First-principles data

## Ti<sub>2</sub>NiAg (space group No. 123)
HSE results
D(E) averaged from about 0.2 eV below to about 0.2 eV above E<sub>F</sub>: 1.019 states/eV per atom
average Fermi velocity: 3.235 10⁵ m/s

## Fe<sub>4</sub>ZnGa<sub>3</sub>Al<sub>4</sub> (space group No. 44)
HSE results
remark: doubtful: it includes the strain energy of another functional's geometry
heat of formation: 0.2 eV atom⁻¹

## B2 TiRu (space group No. 221), uniaxial strain ∥ [111]: -4.5%
WC results
calculated E<sub>g</sub>: 0.0 eV
observed: unstrained TiRu (B2, Pm-3m): band gap = 0 eV (a metal, no gap)

## BaYTe₂F (space group P4/mmm)
r²SCAN results
heat of formation: -2.6 eV atom⁻¹

## Cs2NaInH6 (space group Fm-3m), at 1.5 GPa
GGA-PBEsol results
static dielectric constant ε<sub>0</sub>: 10

## Hf<sub>2</sub>TiC<sub>2</sub> (space group No. 166)
r²SCAN-L results
D(E) averaged from about 0.2 eV below to about 0.2 eV above E<sub>F</sub>: 0.479 states/eV per atom

## Rb4KH5 (space group R-3m), -2% biaxial strain in the (0001) plane
BEEF-vdW results
calculated direct band gap: 3.209 eV

## Cd3HgS3Te (space group Pmm2)
evGW0@r²SCAN results
calculated direct band gap: 0.947 eV

## Ni<sub>2</sub>TaAl<sub>3</sub> (space group No. 65), lattice parameters set to Ti<sub>2</sub>TaAl<sub>3</sub> values
r²SCAN results
D(E) averaged from about 0.2 eV below to about 0.2 eV above E<sub>F</sub>: 0.593 states/eV per atom

## MgYZr2C (space group P4/mmm)
MS-B86bl results
average volume per atom: 21 Å³ per atom

## BaIn2S2Se2 (space group Cccm)
GGA-PBEsol results
electron band mass: 0.25 m_e

## PbSnSSe (space group R3m), +2.4% biaxial strain in the (0001) plane
r²SCAN results
remark: without LO-TO splitting
highest phonon wavenumber at q = 0 (without LO–TO splitting): 220 cm⁻¹